ErZrSbO5 (P4mm, No. 99); r2SCAN+rVV10; density: 5.80 g/cm³; energy above competing phases: 351 meV/atom
Mn3Ir (Cmcm, No. 63); r2SCAN meta-GGA; density: 10.56 g/cm³; energy above competing phases: 9 meV/atom; cohesive energy: 4.56 eV/atom; states at Fermi level: 0.43 per eV per atom; vs measured: Mn3Ir (L12 (AuCu3 type), Pm-3m): density = 11070 kg/m³
Ti2CrSn4 (Ama2, No. 40); r2SCAN meta-GGA; density: 7.10 g/cm³; energy above competing phases: 113 meV/atom; cohesive energy: 3.80 eV/atom; states at Fermi level: 0.56 per eV per atom
Cr5PdGa6 (Immm); r2SCAN meta-GGA; magnetic moment: 0.36 μB per atom